Calculated properties

Crystal & Case & Functional & Remark & Result \\
\hline
low-density amorphous form of SiO2 & one CO2 molecule, static, min.-energy site, 1 cell, d(center–nearest atom) = 3.18 Å in pristine glass, min. contact d(O···O) = 2.97 Å & r²SCAN+rVV10 & the glass is a bond-switching model & net AIM charge on the molecule -0.02 e; length of the molecule's longest bond 1.169 Å; maximum displacement magnitude among the glass matrix atoms 0.05 Å; host strain energy 0.01 eV \\
amorphous SiBCN with 8% H (modelled as Si28B24N54C8H10) & one H2 molecule, at one cell's bottleneck, in a ring of 5 Si, 2 B and 7 N atoms, centred 1.68 Å from the nearest atom of the undisturbed glass, closest contact H to H 1.81 Å, at the transition state & r²SCAN+rVV10 & the glass is a bond-switching model; for the intact gas, which may also react with the glass & net AIM charge on the molecule -0.01 e; molecular bond distance d_mol 0.740 Å; maximum displacement magnitude among the glass matrix atoms 0.24 Å; host strain energy 0.06 eV \\
borophosphosilicate glass with a 3:2:14 molar ratio of boron to phosphorus to silicon (model composition Si28B6P4O75) & one Cl2 molecule, at one cell's bottleneck, in a ring of 7 Si, 3 B, 1 P and 11 O atoms, centred 1.73 Å from the nearest atom of the undisturbed glass, closest contact Cl to B 2.62 Å, at the transition state & r²SCAN+rVV10 & the glass is a bond-switching model; bonds of the glass change & net AIM charge on the molecule 0.01 e; molecular bond distance d_mol 1.957 Å; maximum displacement magnitude among the glass matrix atoms 1.45 Å; host strain energy 1.36 eV \\
amorphous carbon-doped silicon oxide (SiCOH) with a methyl/Si molar ratio of unity (represented by Si22C22O33H66) & one H2 molecule, static, min.-energy site, 1 cell, d(center–nearest atom) = 2.7 Å in pristine glass, min. contact d(H···H) = 2.46 Å & r²SCAN+rVV10 & the glass is a bond-switching model & net AIM charge on the molecule 0.00 e; molecular bond distance d_mol 0.746 Å; maximum displacement magnitude among the glass matrix atoms 0.09 Å; host strain energy 0.00 eV \\
a-SiOC (9 at.% C, H-free, Si42C10O64 supercell) & one H2 molecule, most favorable site in one cell, center to nearest glass atom 2.94 Å before insertion, shortest contact after insertion 2.59 Å for H–O, no thermal motion & r²SCAN+rVV10 & the glass is a bond-switching model & net AIM charge on the molecule 0.00 e; molecular bond distance d_mol 0.747 Å; maximum displacement magnitude among the glass matrix atoms 0.01 Å; host strain energy 0.00 eV \\
organosilicate glass (SiCOH) with CH3/Si = 1/3 (Si30C10O55H30 model) & one NO molecule, transition state at a single cell's bottleneck: centre to nearest atom of the empty glass 2.06 Å, shortest guest–glass separation N···H 2.42 Å & r²SCAN+rVV10 & the glass is a bond-switching model; the search can miss sites where the gas takes an electron or reacts; the gas only turns or shifts at the saddle; the top is approximate, as no saddle converged & net AIM charge on the molecule -0.03 e; molecular spin moment ratio μ_mol/μ_free 0.97; molecular bond distance d_mol 1.166 Å; maximum displacement magnitude among the glass matrix atoms 0.86 Å; host strain energy 0.17 eV \\
p-OSG (SiCOH) with 2 CH3 per 3 Si (cell composition Si27C18O45H54) & one CO2 molecule, most favorable site in one cell, center to nearest glass atom 2.64 Å before insertion, shortest contact after insertion 2.58 Å for O–H, no thermal motion & r²SCAN+rVV10 & the glass is a bond-switching model & net AIM charge on the molecule -0.03 e; length of the molecule's longest bond 1.169 Å; maximum displacement magnitude among the glass matrix atoms 0.23 Å; host strain energy 0.02 eV \\
a-SiOₓ (x = 1.75, Si40O70 model) & one H2 molecule, most favorable site in one cell, center to nearest glass atom 3.07 Å before insertion, shortest contact after insertion 2.85 Å for H–O, no thermal motion & r²SCAN+rVV10 & the glass is a bond-switching model & net AIM charge on the molecule 0.00 e; molecular bond distance d_mol 0.746 Å; maximum displacement magnitude among the glass matrix atoms 0.02 Å; host strain energy 0.00 eV \\
SiOCN glass (H atomic fraction 11%, model stoichiometry Si40O40N18C10H14) & one CH4 molecule, saddle point at one simulation cell's bottleneck, Si9N6O3 ring, centered 1.74 Å from the closest atom of the pristine glass, closest contact H···H = 1.84 Å & r²SCAN+rVV10 & the glass is a bond-switching model & net AIM charge on the molecule -0.01 e; length of the molecule's longest bond 1.092 Å; maximum displacement magnitude among the glass matrix atoms 0.75 Å; host strain energy 0.43 eV \\
hydrogenated amorphous silicon-carbon alloy (a-SiC:H) with 42 at.% H (model composition Si40C44H60) & one CH4 molecule, transition state with a closest contact of 1.73 Å between two H atoms, at the bottleneck of one cell, centered 1.1 Å from the nearest atom of the glass before insertion & r²SCAN+rVV10 & the glass is a bond-switching model & net AIM charge on the molecule -0.01 e; length of the molecule's longest bond 1.090 Å; maximum displacement magnitude among the glass matrix atoms 1.69 Å; host strain energy 1.53 eV \\
amorphous ZrO2 & one N2 molecule, at one cell's lowest site, centred 2.06 Å from the nearest atom of the undisturbed glass, closest contact N to O 2.41 Å, at rest & r²SCAN+rVV10 & a learned potential made the glass; bonds of the glass change; for the intact gas, which may also react with the glass & net AIM charge on the molecule -0.12 e; molecular bond distance d_mol 1.114 Å; maximum displacement magnitude among the glass matrix atoms 0.63 Å; host strain energy 0.57 eV \\
Si32P4O74 model of phosphosilicate glass with one phosphorus atom per eight silicon atoms & one CO molecule, most favorable site in one cell, center to nearest glass atom 3.19 Å before insertion, shortest contact after insertion 3.13 Å for C–O, no thermal motion & r²SCAN+rVV10 & the glass is a bond-switching model & net AIM charge on the molecule 0.00 e; molecular bond distance d_mol 1.136 Å; maximum displacement magnitude among the glass matrix atoms 0.04 Å; host strain energy 0.00 eV \\
a-Si:H with 10 at.% H (H12Si108 model) & one CH4 molecule, static, min.-energy site, 1 cell, d(center–nearest atom) = 2.51 Å in pristine glass, min. contact d(H···H) = 2.25 Å & r²SCAN+rVV10 & a learned potential made the glass & net AIM charge on the molecule -0.03 e; length of the molecule's longest bond 1.093 Å; maximum displacement magnitude among the glass matrix atoms 0.23 Å; host strain energy 0.05 eV \\
a-C:H with 36 at.% H (modeled as C96H54) & one NH3 molecule, TS for passage through one cell's bottleneck, a ring of 26 C, centre 1.48 Å from the closest atom of the undisturbed matrix, closest approach of guest N to host H 1.78 Å & r²SCAN+rVV10 & the glass is a bond-switching model; for the intact gas, which may also react with the glass & net AIM charge on the molecule 0.01 e; length of the molecule's longest bond 1.013 Å; maximum displacement magnitude among the glass matrix atoms 0.84 Å; host strain energy 0.66 eV \\
a-SiOₓ (x = 1.5, Si44O66 model) & one H2 molecule, at the transition state in the bottleneck of one simulation cell, within a ring of 10 Si and 9 O, centered 2.51 Å from the nearest atom of the unperturbed glass, shortest contact H···O 2.22 Å & r²SCAN+rVV10 & the glass is a bond-switching model & net AIM charge on the molecule 0.00 e; molecular bond distance d_mol 0.743 Å; maximum displacement magnitude among the glass matrix atoms 0.10 Å; host strain energy 0.02 eV \\
amorphous Ta2O5 & one H2 molecule, at one cell's lowest site, centred 2.59 Å from the nearest atom of the undisturbed glass, closest contact H to O 2.36 Å, at rest & r²SCAN+rVV10 & a learned potential made the glass & net AIM charge on the molecule 0.01 e; molecular bond distance d_mol 0.746 Å; maximum displacement magnitude among the glass matrix atoms 0.06 Å; host strain energy 0.01 eV \\
non-crystalline GeS2 & one H2 molecule, transition state at a single cell's bottleneck: centre to nearest atom of the empty glass 2.71 Å, shortest guest–glass separation H···S 2.71 Å & r²SCAN+rVV10 & a learned potential made the glass & net AIM charge on the molecule -0.01 e; molecular bond distance d_mol 0.746 Å; maximum displacement magnitude among the glass matrix atoms 0.49 Å; host strain energy 0.05 eV \\
amorphous organosilicate dielectric (SiCOH) with a CH2 bridge fraction of 0.25 (model composition Si32C16O48H32) & one CO2 molecule, at one cell's bottleneck, in a ring of 8 Si, 2 C and 6 O atoms, centred 2.06 Å from the nearest atom of the undisturbed glass, closest contact C to H 2.25 Å, at the transition state & r²SCAN+rVV10 & the glass is a bond-switching model & net AIM charge on the molecule -0.04 e; length of the molecule's longest bond 1.172 Å; maximum displacement magnitude among the glass matrix atoms 0.49 Å; host strain energy 0.30 eV \\
amorphous SiCN:H with a hydrogen content of 21 at.% (simulation cell Si46N32C26H28) & one CO2 molecule, transition state at a single cell's bottleneck: centre to nearest atom of the empty glass 1.41 Å, shortest guest–glass separation C···H 1.91 Å & r²SCAN+rVV10 & the glass is a bond-switching model; for the intact gas, which may also react with the glass; the gas reacts beyond the saddle & net AIM charge on the molecule -0.13 e; length of the molecule's longest bond 1.172 Å; maximum displacement magnitude among the glass matrix atoms 1.15 Å; host strain energy 1.01 eV \\
amorphous Al2SiO5 & one N2 molecule, at one cell's lowest site, centred 2.48 Å from the nearest atom of the undisturbed glass, closest contact N to O 2.48 Å, at rest & r²SCAN+rVV10 & a learned potential made the glass & net AIM charge on the molecule -0.09 e; molecular bond distance d_mol 1.114 Å; maximum displacement magnitude among the glass matrix atoms 0.33 Å; host strain energy 0.23 eV \\
fluorosilicate glass (SiOF) with 7 atomic percent fluorine (model composition Si36F8O68) & one HF molecule, at the transition state in the bottleneck of one simulation cell, within a ring of 13 Si and 13 O, centered 2.34 Å from the nearest atom of the unperturbed glass, shortest contact H···O 1.80 Å & r²SCAN+rVV10 & the glass is a bond-switching model & net AIM charge on the molecule -0.03 e; molecular bond distance d_mol 0.943 Å; maximum displacement magnitude among the glass matrix atoms 0.29 Å; host strain energy 0.11 eV \\
amorphous Ga2O3 & one H2 molecule, at one cell's bottleneck, in a ring of 5 Ga and 5 O atoms, centred 1.68 Å from the nearest atom of the undisturbed glass, closest contact H to O 1.93 Å, at the transition state & r²SCAN+rVV10 & a learned potential made the glass; bonds of the glass change; for the intact gas, which may also react with the glass & net AIM charge on the molecule -0.02 e; molecular bond distance d_mol 0.739 Å; maximum displacement magnitude among the glass matrix atoms 1.25 Å; host strain energy 1.00 eV; residual network strain energy once the penetrant is removed 0.20 eV \\
non-crystalline InGaZnO4 & one H2 molecule, saddle-point configuration at one model cell's migration bottleneck, inside a ring containing 3 Ga, 1 In and 4 O, centre 1.88 Å from the nearest atom of the guest-free glass, minimum guest–host distance 1.95 Å (H–O) & r²SCAN+rVV10 & a learned potential made the glass; for the intact gas, which may also react with the glass & net AIM charge on the molecule -0.04 e; molecular bond distance d_mol 0.747 Å; maximum displacement magnitude among the glass matrix atoms 0.37 Å; host strain energy 0.36 eV \\
hydrogenated amorphous silicon carbonitride (SiCN:H) with 39% H (modelled as Si36N22C28H54) & one HCl molecule, at one cell's lowest site, centred 2.27 Å from the nearest atom of the undisturbed glass, closest contact H to C 2.06 Å, at rest & r²SCAN+rVV10 & the glass is a bond-switching model; for the intact gas, which may also react with the glass & net AIM charge on the molecule -0.07 e; molecular bond distance d_mol 1.326 Å; maximum displacement magnitude among the glass matrix atoms 0.65 Å; host strain energy 0.13 eV \\
amorphous TiO2 & one H2O molecule, at one cell's lowest site, centred 1.9 Å from the nearest atom of the undisturbed glass, closest contact H to O 1.45 Å, at rest & r²SCAN+rVV10 & a learned potential made the glass; for the intact gas, which may also react with the glass & net AIM charge on the molecule 0.00 e; length of the molecule's longest bond 1.017 Å; maximum displacement magnitude among the glass matrix atoms 0.61 Å; host strain energy 1.04 eV \\
amorphous Si4O5N2 & one NO molecule, at one cell's lowest site, centred 2.69 Å from the nearest atom of the undisturbed glass, closest contact N to O 2.72 Å, at rest & r²SCAN+rVV10 & a learned potential made the glass; the search can miss sites where the gas takes an electron or reacts & net AIM charge on the molecule -0.02 e; molecular spin moment ratio μ_mol/μ_free 0.97; molecular bond distance d_mol 1.168 Å; maximum displacement magnitude among the glass matrix atoms 0.10 Å; host strain energy 0.03 eV \\
non-crystalline Si2N2O & one H2 molecule, most favorable site in one cell, center to nearest glass atom 2.44 Å before insertion, shortest contact after insertion 2.21 Å for H–O, no thermal motion & r²SCAN+rVV10 & a learned potential made the glass & net AIM charge on the molecule -0.01 e; molecular bond distance d_mol 0.748 Å; maximum displacement magnitude among the glass matrix atoms 0.12 Å; host strain energy 0.02 eV \\